First-principles data

Within LC-ωPBE-D3(BJ)/SMD//B3LYP-D4, H2SO5 oxidation of the Ge–Ge linkage of Ge(GeH3)(OH)2-GeH3 (a molecular model of germanium) in water (3 further explicit waters, etchant at 1 mol/L, its parts already together, multistep oxidation) (remark: this method missed its lab check; the change with temperature is unreliable; ωB97M-V's barriers for Ge and SiGe are far above those from measured etch rates) is found to have a log10 of the Eyring rate constant per bond (s⁻¹) at 80 °C and 1 M preassociated etchant of -7.0 and a log10 of the Eyring rate constant per bond (s⁻¹) at 130 °C and 1 M preassociated etchant of -5.7.
Substitutional molybdenum on the silicon site in ZrSi2 (Cmcm, No. 63) (the lowest of the inequivalent sites, rich limits set by the pure elements or spontaneous vacancies, ignoring other compounds) was studied in optB86b-vdW on r2SCAN geometries (remark: not checked against measurements), where its heat of solution of bulk molybdenum at the Zr-rich limit equals 0.91 eV and its heat of solution of bulk molybdenum at the Si-rich limit equals 1.91 eV.
the gas-phase abstraction Co(EtCp)2 + OH → Co(cyclo[C(CHCH3)CHCHCHCH])(EtCp) + H2O was studied in PW6B95-D3(BJ)//ωB97X-D3(BJ) (remark: the same calculation in ωB97M-V missed its lab check on activation energies), where its activation enthalpy at 298 K relative to the separated reactants on the triplet surface equals -33.1 kJ/mol.
As on N's site at the perfect screw dislocation in BN (F-43m) (Burgers vector 1/2⟨110⟩, line along ⟨110⟩, lowest core structure found, one defect per 10.2 Å of line) was studied in r2SCAN meta-GGA, where its nearest-neighbor distance of As at the dislocation core, charge state 0 equals 1.78 Å, its net atomic charge of As at the dislocation core from Löwdin population analysis, charge state 0 equals 0.68 e, its separation between the most favourable binding site and the centre of the dislocation core in charge state 0 equals 2.5 Å and its Voronoi excess volume, before segregation, of its most favourable core site at charge 0 equals 4.9 %.
Within r2SCAN+rVV10//rev-vdW-DF2, adsorbed SiH3SiH2SiH2 on Si-terminated Mo3Si(110) carrying 7.4 pre-adsorbed Br per nm² (1.35 nm² cell) (remark: the same calculation in rev-vdW-DF2 missed its lab check on clean surfaces; an adsorbate has partly split) is found to have an adsorption energy penalty vs. the clean surface (positive = weaker binding) of 2.29 eV.
Within DD-RSH-CAM, substitutional chromium on the aluminum site in luzonite-type Ga3AlAs4 (an ordered alloy) (remark: a charge may not be stable; this method missed its lab check) is found to have a maximum stable charge state of 1 e.
Within HSE06 hybrid DFT, substitutional tin on the hafnium site complexed with hydrogen at an interstitial site in monoclinic HfO2 (P21/c, No. 14) (net spin 1 μB at charge -2 and 0 μB at charge -3) (remark: one charge is never the lowest (negative U); the pair isn't bound at some charges) is found to have a ΔQ in the one-dimensional configuration coordinate diagram (-2/-3) of 3.05 amu^½ Å and a maximum ionic displacement between the -2 and -3 charge states of 0.40 Å.
Substitutional indium on the gallium site complexed with substitutional manganese on the gallium site in GaN (charge +1, spin 3/2, about C1 symmetry, nucleus: N with 1 Mn at 1.88 Å and 3 Ga at 1.99 to 2.01 Å, 1.88 Å from the atom with the most spin) was studied in r2SCAN on HSE06 geometries, where its ¹⁴N nuclear quadrupole coupling constant equals 1.07 MHz and its atomic spin population (Voronoi partitioning) equals -0.038 electrons.
Substitutional carbon on the oxygen site complexed with an oxygen vacancy defect in α-Al2O3 (net spin 1 μB at charge +1 and 0 μB at charge 0, in a metastable form at charge +1) was studied in HISS (remark: such values missed their lab check), where its emission linewidth at 0 K for electron capture by the +1 charge state equals 0.72 eV and its PL band width W(0 K) for hole capture by the 0 state equals 0.75 eV.
Within rev-vdW-DF2, HCOOH(ads) → COOH(ads) + H(ads) on Rh(111) with 1.3 nm⁻² of preadsorbed hexafluoroacetylacetonate (1.57 nm² cell, hfac: hexafluoroacetylacetonate) (remark: this method missed its lab check on clean surfaces' barriers; any barrier to entering the layer is left out) is found to have a saddle-point energy with respect to the gaseous reactant of -0.42 eV.
Within PBEsol on HSE06 geometries, substitutional aluminum on the hafnium site complexed with substitutional lanthanum on the hafnium site in HfZrO4 (Pc, No. 7) (polar orthorhombic phase, Hf and Zr in alternate (001) planes, charge -1, spin 1/2, about C1 symmetry, nucleus: Zr with 7 O at 2.06 to 2.29 Å, 3.55 Å from the atom with the most spin) (remark: this charge is never the stable one; the isotropic part is numerically unsure by about 3 MHz; the isotropic part lacks core polarization) is found to have a ⁹¹Zr isotropic hyperfine coupling constant of 4.03 MHz.
Within r2SCAN+rVV10 on r2SCAN geometries, (111) cleavage through a layer of substitutional Nb on Co sites in CoSi2 (Fm-3m, No. 225) (fluorite-type structure, 2.05 Nb per nm² or 1 per 4 primitive cells of the plane, neutral cell, cut between atomic planes 1.53 Å apart, with Si outermost on both sides) (remark: not checked against measurements) is found to have a change in unrelaxed cleavage energy per Nb atom with respect to the pristine crystal of -0.51 eV, a maximum traction under rigid separation (estimated at the r2SCAN peak-traction opening) of 30.0 GPa and an estimated change in peak cohesive stress (σ_max − σ_max,pure)/σ_max,pure at the r2SCAN peak-traction opening of -5.7 %.